{"formula": "hexagonal lanthana", "sg": "P-3m1, no. 164", "case": "N–Si complex (N_O–Si_La), net charge +1, electron spin 1/2, host O site with 6 bonds to La averaging 2.73 Å, symmetry close to Cs", "xc": "HSE", "remark": "this charge is never the stable one", "combined contribution of all lanthanum atoms to the net spin magnetisation [electrons]": 0.05, "combined contribution of all nitrogen atoms to the net spin magnetisation [electrons]": 0.89, "combined contribution of all oxygen atoms to the net spin magnetisation [electrons]": 0.06, "combined contribution of all silicon atoms to the net spin magnetisation [electrons]": 0.00}